Computed values

## HfWO₄ in C2/m, No. 12
PET-OMat-S (machine-learned potential) results
shear modulus (Hill average): 45.23 GPa
Young's modulus (Hill average): 124.2 GPa
Poisson's ratio (Hill average): 0.373
longitudinal speed of sound in a polycrystal: 5.279 km/s
transverse speed of sound in a polycrystal: 2.374 km/s
elastic Debye temperature: 325.4 K

## Co₇Pd₂ in P-62m, No. 189
PBEsol results
density: 9.921 g/cm³
mean distance to the nearest neighbour: 2.396 Å
lattice constant a: 6.913 Å
lattice constant c: 2.529 Å
mean distance from the Co site to its first shell of neighbours: 2.550 Å